First-principles data

hexagonal CoSn8 [P-62m, no. 189]
functional: r2SCAN+rVV10
magnetic moment: 0.00 μB per atom

monoclinic Hf2Zr2O [C2/m, no. 12]
functional: r2SCAN meta-GGA
magnetic moment: 0.00 μB per atom

hexagonal ZrNiIr [P63/mmc, no. 194]
functional: r2SCAN meta-GGA
magnetic moment: 0.00 μB per atom

Pb5Bi3 [I4/mcm]
functional: r2SCAN+rVV10
magnetic moment: 0.00 μB per atom